crystal  space group  functional  formation energy per atom [eV atom⁻¹]
Re3Ru2OsB9  P3m1  r2SCAN meta-GGA  -0.40
LuCuAl4  I4/mmm  r2SCAN meta-GGA  -0.37
CrAgP2S6  P-31c, No. 163  r2SCAN meta-GGA  -0.48
Al3BeAs3Se  Pmn21, No. 31  HSEsol  -0.64
Bi4Sb2Te3  P-3m1, No. 164  r2SCAN+D4  -0.12
ordered In0.25Ga0.5Al0.25S  P3m1, No. 156  r2SCAN meta-GGA  -0.80
AlLaBa3GeO8  P21/m, No. 11  r2SCAN meta-GGA  -3.05
BiBa2GeO6  Fm-3m, No. 225  r2SCAN+rVV10  -2.25
FeNbO4  P21212  r2SCAN+U  -2.44
Al3Ag  Pm-3m, No. 221  r2SCAN meta-GGA  0.07
ordered Na0.125Li0.875Mg0.5Cd0.5Bi  Cm, No. 8  r2SCAN+rVV10  -0.39
Mo2P2O11  Cm, No. 8  r2SCAN+U  -2.12
TlAuLi  P63/mmc, No. 194  r2SCAN meta-GGA  -0.30
GeNb9O9Br20F  Cm  r2SCAN meta-GGA  -1.71
mullite-type Fe4Bi2O9  -  r2SCAN+U  -1.59
NiZrGe  Pnma, No. 62  r2SCAN meta-GGA  -0.82
GaZn5  P-6m2, No. 187  r2SCAN meta-GGA  0.05
TaAuAg2Te4  P-42m, No. 111  r2SCAN+rVV10  -0.20
RbB4N4  P-6m2  r2SCAN meta-GGA  -1.20
Nb3VO8  P-4m2  r2SCAN meta-GGA  -2.74
BeB2O4  Cc  r2SCAN meta-GGA  -2.68
ordered HgTe0.8Se0.2  R3m, No. 160  r2SCAN+rVV10  -0.17
Be2ZnTe3  P3m1, No. 156  r2SCAN+rVV10  -0.46
Cs2CuP  Cmcm  r2SCAN meta-GGA  -0.40
TlAl3Te5  P21  r2SCAN meta-GGA  -0.53
SnZrSi2Se6  R3, No. 146  r2SCAN+rVV10  -0.76
GeSb2Te  R-3m, No. 166  r2SCAN meta-GGA  -0.02
Mo2FeBa3O9  P4mm, No. 99  r2SCAN meta-GGA  -2.58
RbNaNb2Se4  R3m  r2SCAN+rVV10  -1.18
Sc5As4Se  I4/m  r2SCAN+rVV10  -1.70
AlNi3Fe2  Cmmm, No. 65  r2SCAN meta-GGA  -0.25
Al2Si7C7N2  Pmn21, No. 31  r2SCAN meta-GGA  -0.58